Computed values

| compound | symmetry | system | functional | remark | calculated band gap [eV] |
|---|---|---|---|---|---|
| AgSbSe(0 1 0) slab | Pnma, orthorhombic | 6.4 Å thick film | HISS+SOC | - | 1.50 |
| Pd<sub>5</sub>Ni(1 1 0) slab | P4/mmm, tetragonal | 5.8 Å thick film | DFT-r2SCAN | - | 0.00 |
| Sc<sub>5</sub>Co | C2/m, monoclinic | - | DFT-r2SCAN | - | 0.00 |
| Cd<sub>3</sub>Hg<sub>2</sub>S<sub>2</sub>Te<sub>3</sub> | Cm, monoclinic | - | DFT-PBEsol | - | 0.00 |
| Cs<sub>3</sub>Ag<sub>2</sub>Cl<sub>3</sub>Br<sub>2</sub>(1 0 0) slab | I4/mmm, tetragonal | 10.2 Å thick film | DFT (LDA) | - | 2.18 |
| Cd<sub>4</sub>SnSe<sub>5</sub>(1 0 0) slab | I4/mmm, tetragonal | 8.1 Å thick film | DFT-HSE06 | - | 1.67 |
| RbCl<sub>2</sub>F(1 1 0) slab | P4/mmm, tetragonal | 14.0 Å thick film | DFT-HSE06 | - | 4.21 |
| V<sub>4</sub>WIr<sub>5</sub>(1 1 0) slab | P4/mmm, tetragonal | 7.7 Å thick film | HISS | - | 0.00 |
| NbNi2Al3 | P4/mmm | (110) surface, 4.0 Å film | DFT-HSE06 | - | 0.00 |
| CsCO | I4/mmm | - | MS-B86bl | - | 2.80 |
| Sc2N | P63mc | - | DFT-HSE06 | - | 0.00 |
| Sr<sub>3</sub>As<sub>2</sub> | Immm, orthorhombic | - | DFT-PBEsol | doubtful: the gap is so narrow that the bands may be crossed or inverted | 0.02 |